First-principles data

We ran PBEsol+SOC on ordered Si0.5Sn0.5 [Pnnm] (remark: doubtful: it includes the strain energy of another functional's geometry) and found that its heat of formation is 0.12 eV atom⁻¹.
We ran r2SCAN+D3(BJ) on SiSe2 [P2_1/c] and found that its heat of formation is -0.50 eV atom⁻¹. Experimentally, SiSe2 (phase not stated) has a formation enthalpy of -177.6 kJ/mol (single crystal, 298.15 K, fluorine combustion calorimetry).
When Y3Cu4Si4 [Immm] is calculated with GGA-PBEsol, the heat of formation is -0.70 eV atom⁻¹.
When Ta4Ru [I4/m] is calculated with rev-vdW-DF2 (remark: doubtful: it includes the strain energy of another functional's geometry), the heat of formation is -0.21 eV atom⁻¹.